Within rev-vdW-DF2, CH3OH* on NiSi(010) (Ni/Si termination, cell with b < a < c) is found to have a smallest bond length between O of the adsorbate and Si of the surface of 1.89 angstrom, a max. C-H bond length (adsorbate) of 1.10 angstrom, a d(C–O) in the adsorbate of 1.46 angstrom and a d(O–H) in the adsorbate of 1.02 angstrom.